KSbS2 [C2/c] was studied in r2SCAN+rVV10 and r2SCAN, where its mean longitudinal optical phonon energy equals 28 meV.
Pb₂BO₃F [P6₃/m] was studied in r2SCAN, where its mean longitudinal optical phonon energy equals 40 meV.
Within r2SCAN, PdBa₂H₄ [Pnma] is found to have a mean longitudinal optical phonon energy of 41 meV.
CuTb₂KS₄ [Cmcm] was studied in r2SCAN, where its mean longitudinal optical phonon energy equals 32 meV.
AgTbTe₂ [P-42₁m] was studied in r2SCAN+rVV10 and r2SCAN, where its mean longitudinal optical phonon energy equals 18 meV.
Sr₂SiTe₂S₂ [P2₁/m] was studied in r2SCAN+rVV10 and r2SCAN, where its mean longitudinal optical phonon energy equals 20 meV.
Nd3CuGeS7 [P63] was studied in r2SCAN, where its mean longitudinal optical phonon energy equals 30 meV.
Within r2SCAN, Sr₄LiB₃N₆ [Im-3m] is found to have a mean longitudinal optical phonon energy of 31 meV.
Within r2SCAN, Er2O2S [P-3m1] is found to have a mean longitudinal optical phonon energy of 58 meV.
Hf2Pt2GaSb [I-42d] was studied in r2SCAN, where its mean longitudinal optical phonon energy equals 23 meV.
Within r2SCAN, Sn₃GeO₅ [P2₁] is found to have a mean longitudinal optical phonon energy of 36 meV.
YN [P6₃/mmc] was studied in r2SCAN, where its mean longitudinal optical phonon energy equals 63 meV.
Within r2SCAN+rVV10 and r2SCAN, BiYTe₃ [R3m] is found to have a mean longitudinal optical phonon energy of 14 meV.
Ba₃Se₂S [P-3m1] was studied in r2SCAN+rVV10 and r2SCAN, where its mean longitudinal optical phonon energy equals 25 meV.
Within r2SCAN+rVV10 and r2SCAN, BiSbTe3 [P2/m] is found to have a mean longitudinal optical phonon energy of 15 meV.
Bi₂Sr₃BaO [I4mm] was studied in r2SCAN+rVV10 and r2SCAN, where its mean longitudinal optical phonon energy equals 22 meV.
YBO₂Te [Cmc2₁] was studied in r2SCAN, where its mean longitudinal optical phonon energy equals 38 meV.
Within r2SCAN, CaAg2GeS4 [I222] is found to have a mean longitudinal optical phonon energy of 24 meV.
Within r2SCAN, HoHSe [P-6m2] is found to have a mean longitudinal optical phonon energy of 48 meV.
Within r2SCAN, pyrochlore Sn₂Lu₂O₇ is found to have a mean longitudinal optical phonon energy of 56 meV.
La₂O₃ [R-3c] was studied in r2SCAN, where its mean longitudinal optical phonon energy equals 65 meV.
Within r2SCAN, orthorhombic-I ZrO2 [Pbca] is found to have a mean longitudinal optical phonon energy of 84 meV.
Within r2SCAN, W₂ScYN₆ [C2/c] is found to have a mean longitudinal optical phonon energy of 72 meV.
TiPb₉O₁₁ [P4] was studied in r2SCAN+rVV10 and r2SCAN, where its mean longitudinal optical phonon energy equals 52 meV.
PbS [I4/mmm] was studied in r2SCAN+rVV10 and r2SCAN, where its mean longitudinal optical phonon energy equals 25 meV.
Within r2SCAN+rVV10 and r2SCAN, ordered Ga₀.₈Al₀.₂Sb [R3m] is found to have a mean longitudinal optical phonon energy of 30 meV.
AuLaSrSeS₂ [Cmcm] was studied in r2SCAN+rVV10 and r2SCAN, where its mean longitudinal optical phonon energy equals 24 meV.
AgDySe₂ [P2₁2₁2₁] was studied in r2SCAN, where its mean longitudinal optical phonon energy equals 23 meV.
Ga₂MgO₄ [R3m] was studied in r2SCAN, where its mean longitudinal optical phonon energy equals 80 meV.
Within r2SCAN, WZrSrO₆ [P-31c] is found to have a mean longitudinal optical phonon energy of 68 meV.
Within r2SCAN, GaCdON [Pca2₁] is found to have a mean longitudinal optical phonon energy of 63 meV.
Ni₂TiMgSb₂ [I-42d] was studied in r2SCAN, where its mean longitudinal optical phonon energy equals 32 meV.